Computed values

Within ωB97M-V/SMD//B3LYP-D4, the second transition state in the aqueous oxidation of the Ge-Te bond of GeH2(OH)-TeGeH3 (a cluster model of GeTe) by H2O2 (3 further explicit waters, etchant at 1 mol/L, multistep oxidation; at this point: 2 H transfers) is found to have a Wiberg bond index of the Ge–Te bond to the leaving group of 0.82, an IAO charge on the central Ge atom of 0.81 e and a net atomic charge of the leaving Te from IAO population analysis of 0.86 e.

Within scalar-relativistic r2SCAN, an isolated system of one neutral hydrogen atom and one neutral potassium atom (lowest-lying electronic state obtained) is found to have a relative energy E$_{rel}$ of the second-lowest vs. the lowest electronic configuration found at 0.35 Å of 0.29 eV, a relative energy E$_{rel}$ of the second-lowest vs. the lowest electronic configuration found at 0.4 Å of 0.39 eV, a relative energy E$_{rel}$ of the second-lowest vs. the lowest electronic configuration found at 0.45 Å of 0.40 eV, a relative energy E$_{rel}$ of the second-lowest vs. the lowest electronic configuration found at 0.5 Å of 0.32 eV, a relative energy E$_{rel}$ of the second-lowest vs. the lowest electronic configuration found at 0.6 Å of 0.07 eV and a relative energy E$_{rel}$ of the second-lowest vs. the lowest electronic configuration found at 0.9 Å of 0.05 eV.

Within r2SCAN+rVV10, one NO molecule in organosilicate glass (SiCOH) with CH2 as a quarter of its bridges (modelled as Si32C16O48H32) (at one cell's bottleneck, in a ring of 7 Si, 1 C and 6 O atoms, centred 2.06 Å from the nearest atom of the undisturbed glass, closest contact O to H 2.13 Å, at the transition state) (remark: the glass is a bond-switching model; the search can miss sites where the gas takes an electron or reacts) is found to have a guest harm. vib. freq. (highest, glass fixed) of 1990 cm^-1, a 2nd highest harmonic vibrational wavenumber of the guest in the rigid glass of 280 cm^-1, a 3rd highest harmonic normal-mode frequency of the gas species with the glass network fixed of 210 cm^-1, a 4th highest harmonic frequency from the guest-only partial Hessian of 130 cm^-1 and a 5th highest harmonic frequency from the guest-only partial Hessian of 100 cm^-1.

Within r2SCAN-D4//ωB97X-D3(BJ), the gas-phase formation of Ga(SiHCl$_{2}$)(CH$_{3}$)$_{2}$ and CH$_{4}$ from Ga(CH$_{3}$)$_{3}$ and SiH$_{2}$Cl$_{2}$ by silylation (remark: not checked against measurements) is found to have a ΔH‡(298 K) relative to separated reactants on the singlet surface of 109.7 kJ/mol.

gaseous FeI2 was studied in PBE0-D3(BJ), where its Fe-I bond distance, center to ligand equals 2.472 Å, its intrinsic atomic orbital charge on the central Fe equals 1.09 e and its Q$_{Bader}$ of the central Fe equals 1.03 e.

Within PBEsol on rescaled r2SCAN geometries, cleavage through a sheet of Ca on Cu sites in the (111) plane of Cu (space group Fm-3m) (4.52 Ca per nm² or 1 per 4 primitive cells of the plane, neutral cell, cut between atomic planes 2.06 Å apart) (remark: not checked against measurements) is found to have a change in unrelaxed cleavage energy per Ca atom with respect to the pristine crystal of -0.86 eV, a critical stress σ$_{c}$ for rigid cleavage, estimated at the r²SCAN peak-stress opening of 18.3 GPa and an estimated change in peak cohesive stress (σ$_{max}$ − σ$_{max}$,pure)/σ$_{max}$,pure at the r2SCAN peak-traction opening of -23.0 %.

low-density a-InGaZnO$_{4}$ (4.75 g/cm³) with interstitial O (site forming a peroxide in charge state 0, one O bonded to two Ga (1.90 and 1.95 Å), the other to Zn (2.07 Å) and In (2.33 Å)) was studied in DFT-HSE06 (remark: a learned potential made the glass; not checked against measurements, and a related check on crystals missed; one site in one model), where its transition level (0/−2) above E$_{v}$ equals 1.65 eV.

W diffusion by exchange with a vacancy in ScAl$_{3}$ (space group Pm-3m) (substitutional on the Al site, paired with V_Al) was studied in RPBE on r2SCAN geometries (remark: not checked against measurements; activation energies built on it missed their lab check), where its E$_{m}$ (3D) equals 2.16 eV and its highest saddle-point energy for solute jumps, relative to the most stable solute–vacancy pair equals 2.16 eV.

Within ωB97M-V/C-PCM//B3LYP-D4, HF$_{2}$⁻ attack on a Ge(SiH$_{3}$)(OH)$_{2}$-SiH$_{3}$ cluster representing SiGe with Ge–Si bond rupture in aqueous medium (with 4 extra water molecules treated explicitly, 1 mol L⁻¹ etchant, direct pathway involving no adduct) (remark: this method missed its lab check) is found to have a G(reactant complex) − G(separated reactants) at 25 °C of 9.6 kJ/mol, a ΔG(TS1) vs. separated reactants (Ge-F forms, Ge-Si breaks, 25 °C) of 124.0 kJ/mol, a ΔG(INT) relative to isolated reactants (bond cleaved, new group on central atom, T = 25 °C) of 118.2 kJ/mol, a relative Gibbs energy of TS2 (2 H transfers, 25 °C, separated reactants = 0) of 133.1 kJ/mol and a ΔG of the product complex vs. separated reactants (25 °C) of -30.1 kJ/mol.

gaseous Ru(EtCp)Et(CO)2 (name: dicarbonyl(ethyl)(ethylcyclopentadienyl)ruthenium) was studied in ωB97X-D3(BJ), where its shortest Ru–C bond length (central atom to ligand) equals 1.864 Å, its center-to-ligand d$_{max}$(Ru–C) equals 2.261 Å, its C-Ru-C bond angle (min.) equals 86 °, its largest ∠C–Ru–C equals 92 °, its smallest C-Ru-EtCp angle equals 120 degrees and its largest C-Ru-EtCp angle equals 130 degrees.

an isolated system of one neutral aluminum atom and one neutral osmium atom (collision treated classically, repulsive wall only, lowest state found, as a function of relative translational energy) was studied in scalar-relativistic LDA (remark: not checked against measurements), where its diffusion cross section at 100 eV equals 3.78 Å², its diffusion cross section at 300 eV equals 2.34 Å², its diffusion cross section at 1000 eV equals 1.22 Å² and its diffusion cross section at 3000 eV equals 0.621 Å².

the reaction SiFCH3* → SiCH3* + F* on Ru(0001) was studied in harmonic transition-state theory on RPBE//rev-vdW-DF2, where its log10(k$_{1}$/s⁻¹), forward step, T = 200 °C equals 3.5, its log10(k$_{1}$/s⁻¹), forward step, T = 300 °C equals 5.1, its log10(k$_{1}$/s⁻¹), forward step, T = 400 °C equals 6.2 and its log10 k$_{b}$ (s⁻¹ per site, unit coverages) at 300 °C equals 9.8.

the gas-phase ion-pair formation e⁻ + Zn(NEtMe) → Zn⁺ + NEtMe⁻ + e⁻ was studied in r2SCAN-D4//ωB97X-D3(BJ) (remark: not checked against measurements), where its E$_{th}$ (thermochemical, 0 K) equals 9.38 eV.

Within transition-state theory on optB88-vdW//r2SCAN+rVV10, the reaction HfI4 → HfI3* + I* at a full inhibitor layer of butanal (bound by butanal → C4H7O* + ½ H2; 4.0 per nm²) on clean (110) surface of tungsten (lateral cell area 1.48 nm², under 10 Pa of gas) (remark: not checked against measurements; from a constrained structure, not a true saddle; the inhibitors move aside, over an unknown barrier; with estimated vibrations) is found to have a lg(k/s⁻¹) for the reaction starting from the adsorbed state, 250 °C of -9.9.

Ta(CH3)2(NH2)Cl2 adsorbed on N-terminated ε-TaN(10-11) was studied in rev-vdW-DF2 (remark: some starts fell apart, so it may be short-lived), where its maximum Ta–C bond distance in the adsorbate equals 2.29 Å, its r(C–H) within the adsorbate equals 1.15 Å, its maximum Ta–Cl bond distance in the adsorbate equals 2.67 Å and its r(Ta–N) within the adsorbate equals 2.21 Å.

Within ωB97M-V/SMD//B3LYP-D4 with no outer waters, C$_{7}$H$_{4}$O$_{3}$²⁻(aq) (singlet; ligand, in any protonation state: salicylate) is found to have a most negative donor atom charge (IAO) of -0.87 e.

Within TASK on r2SCAN geometries, β-Ga$_{2}$O$_{3}$ (C2/m) with substitutional Br_O at a concentration of 3.2×10²¹ cm⁻³ (5.56% of O sites) (periodic array of neutral dopants, site beside 3 Ga (1 of them tetrahedral), at the undoped r2SCAN lattice, no spin-orbit coupling) (remark: not checked against measurements; forms that distort the whole host were lower) is found to have a spectral weight retained by the unfolded band at E$_{F}$ of 70 %, a Br character of the band at the Fermi surface of 1.9 % and a pre-doping band weight on the replaced atom at E$_{F}$ of 3.0 %.

Within rev-vdW-DF2 on r2SCAN+rVV10 geometries, one Ar atom in non-crystalline Al$_{2}$SiO$_{5}$ (most stable site in a single supercell, center 2.91 Å from the nearest unperturbed host atom, shortest guest–host distance d(Ar–O) = 3.00 Å) (remark: not checked against measurements; a learned potential made the glass; bonds of the glass change) is found to have a binding energy of the dissolved species in the host (free gas as zero, negative if bound) of -0.15 eV.

The reaction O-H* + RuCpEt(CO)2 → O-Ru(C5H5)(CO)2* + C2H6 (RuCpEt(CO)2 = dicarbonyl(cyclopentadienyl)(ethyl)ruthenium) at a full inhibitor layer of (dimethylamino)trimethylsilane (bound by SiMe3(NMe2) + H* → SiC3H9* + C2H7N; 0.7 per nm²) on SiOCH model surface of methylated a-SiO$_{2}$ (2.8 Si-CH$_{3}$/nm², 1.4 OH/nm²) (surface cell area 1.45 nm²) was studied in HSE06-D3(BJ)//r2SCAN+rVV10 (remark: not checked against measurements; one patch of a glass that a learned potential made; the slab may have a lower form), where its reaction energy before product desorption, relative to the separated reactants equals 0.06 eV and its reaction energy from the separated reactants to the separated products equals 0.36 eV.

Mo (space group Im-3m) (pure shear stress on the (110) plane in the [1-11] direction) was studied in DFT-r2SCAN, where its smallest molybdenum–molybdenum separation at maximum stress between atoms that were neighbours at zero strain equals 2.64 Å and its d$_{max}$(Mo–Mo) at peak stress over the neighbour pairs of the undeformed lattice equals 3.40 Å.

Within DFT-HSE06, the point defect Cl$_{\mathrm{O}}$ in Dy$_{2}$O$_{3}$ (space group Ia-3) (remark: a lower state may be missing; a further charge may be stable; this method missed its lab check) is found to have a maximum stable charge state, q$_{max}$ of 1 e.

Within r2SCAN-D4//PBE0-D3(BJ), the gas-phase reaction Rh(acac)3 + NH3 → Rh(NH2)(acac)2 + Hacac (acac: acetylacetonato) (remark: not checked against measurements; the saddle lies below the separated products; a lower saddle may have been missed; the barrier from the reactants' complex may be much higher) is found to have a single-step enthalpy barrier at 298 K from separated reactants of 113.0 kJ/mol.

Within r2SCAN-D4//ωB97X-D3(BJ), gaseous Ta(NtBu)(OH)3 (name: (tert-butylimido)trihydroxotantalum) (remark: not checked against measurements; the ion is at best metastable) is found to have an adiabatic electron affinity EA_ad of -0.31 eV and a vertical photodetachment energy of the anion of 1.03 eV.

Within scalar-relativistic LDA, an isolated system of one neutral helium atom and one neutral selenium atom (lowest-energy state found, with respect to the isolated atoms) (remark: not checked against measurements) is found to have an E$_{int}$ at R = 0.7 Å of 54.60 eV, an E$_{int}$ at R = 0.8 Å of 31.69 eV, an E$_{int}$ at R = 0.9 Å of 18.46 eV, an E$_{int}$ at R = 1 Å of 10.83 eV, an E$_{int}$ at R = 1.1 Å of 6.426 eV and an E$_{int}$ at R = 1.2 Å of 3.904 eV.

Within PBEsol on r2SCAN geometries, the model's 12 O atoms bonded to two Zr and one W in the orthorhombic Hf0.5Zr0.5O2 in a stack of slab of orthorhombic Hf$_{0.5}$Zr$_{0.5}$O$_{2}$ between the (001) faces of two tungsten electrodes, with a further 6.0 O atoms per square nanometre (remark: atoms' shifts narrowly missed their lab check; one small model of the interface; the stack has a lower, rebuilt form; the shift's zero is unsure by a few tenths of an eV) is found to have a mean initial-state O 1s binding-energy shift (relative to the mean line 3 to 5.5 Å from the metal in the orthorhombic Hf0.5Zr0.5O2) of 0.17 eV, a lowest initial-state O 1s binding-energy shift (relative to the mean line 3 to 5.5 Å from the metal in the orthorhombic Hf0.5Zr0.5O2) of -0.16 eV and a highest initial-state O 1s binding-energy shift (relative to the mean line 3 to 5.5 Å from the metal in the orthorhombic Hf0.5Zr0.5O2) of 0.46 eV.

Ir/Ir(111), single adatom at a B-type step with alternating Ir and W edge atoms was studied in DFT-PBEsol (remark: the added element's arrangement is assumed), where its E(step foot) − E(terrace) equals -1.394 eV.

Within DFT (LDA), polar Pca2₁ orthorhombic HfO$_{2}$ (film orientation (101), biaxial strain -1%, switching mode uniform, path with polar and spacer layers exchanged) (remark: not checked against measurements) is found to have a polarization switching barrier of 83.5 meV per formula unit and a ½ΔP on switching, c-axis component of 58.9 μC/cm².

Interstitial Si at the Si core of the basal 30° Shockley partial in SiC (space group P63mc) (4H polytype, Burgers vector 1/3⟨1-100⟩, line along ⟨11-20⟩, glide plane (0001), core structure: glide set, with its core atoms paired along the line, one defect per 12.3 Å of line) was studied in DFT-r2SCAN (remark: this method missed its lab check in Si), where its dislocation binding energy with the Fermi level at the middle of the band gap, positive if attractive, defect charge +2 in the bulk and +1 at the dislocation core equals 2.10 eV, its defect–dislocation interaction energy at defect charge q = +2, with attraction counted as positive equals 1.86 eV, its defect–dislocation interaction energy at defect charge q = +1, with attraction counted as positive equals 2.91 eV and its defect–dislocation interaction energy at defect charge q = 0, with attraction counted as positive equals 3.17 eV.

Within harmonic transition-state theory on r2SCAN+rVV10//rev-vdW-DF2, the elementary step *CH$_{2}$CH → *CH$_{2}$C + *H on the Ni/Si-terminated (010) facet of NiSi in the cell setting with b < a < c (remark: the same calculation in rev-vdW-DF2 missed its lab check on barriers; the barrier may be too low, as DFT didn't follow the whole path) is found to have a log10(k$_{1}$/s⁻¹), forward step, T = 200 °C of 3.2, a log10(k$_{1}$/s⁻¹), forward step, T = 300 °C of 5.0, a log10(k$_{1}$/s⁻¹), forward step, T = 400 °C of 6.2 and a log10 k$_{b}$ (s⁻¹ per site, unit coverages) at 300 °C of 3.2.

Within transition-state theory on HSE06-D3(BJ)//r2SCAN+rVV10, the reaction Ru(dmbd)(CO)3 → C9H9O3Ru* + H* (by C-H scission; Ru(dmbd)(CO)3 = tricarbonyl(2,3-dimethylbutadiene)ruthenium) on amorphous MoO3 with 4.1 OH per nm² (a model of molybdenum's native oxide) (1.46 nm² cell, gas at 10 Pa) (remark: r2SCAN+rVV10 missed its lab check on sticking probabilities; an electron probably moves on adsorption; from a constrained structure, not a true saddle; one patch of a glass that a learned potential made; with estimated vibrations) is found to have a lg(k/s⁻¹) for the reaction starting from the adsorbed state, 250 °C of 1.4.

indium-doped Al$_{0.67}$Sc$_{0.33}$N, rocksalt phase, doping level 2.08% of cation sites (zero stress, one Al$_{31}$Sc$_{16}$InN$_{48}$ special quasirandom structure (SQS)) was studied in r2SCAN+rVV10, where its effective coordination of N atoms equals 5.8 and its mean N bond length equals 2.100 Å.

the aqueous cleavage of the In-O bond of In(OH)2(H2O)-OSn(OH)3 (a cluster model of an oxide of In, Ga, Zn or Sn, such as IGZO or ITO) by H3PO4 (3 additional explicit waters, etchant concentration 1 mol/L, via initial coordination of the entering group to the metal) was studied in PBE0-D3(BJ)/SMD//B3LYP-D4 (remark: this method missed its lab check; in ωB97M-V/SMD it lies below a neighboring minimum, so is no barrier from that side; includes the metal's uptake of water; the metal may hold too few waters; forms with a further bridge, which can be much lower, were left out), where its Gibbs energy of activation Δ‡G for TS1 measured from the isolated reactants (formation of the In-O bond, 25 °C) equals -78.9 kJ/mol.